{"compound": "N_O defect near the interface between amorphous Al₂O₃ and the amorphous InGaZn₄O₇ beneath it", "system": "at a depth of 1.0 Å in amorphous InGaZn₄O₇ from interface 1, with 1 Al, 2 Ga and 1 Zn nearest neighbors", "method": "HISS", "remark": "one site in one model; includes a wider rearrangement of the stack; the same calculation in HSE06 missed its lab check", "thermodynamic transition level ε(+2/-1) relative to the valence band maximum of amorphous InGaZn₄O₇ [eV]": 1.83}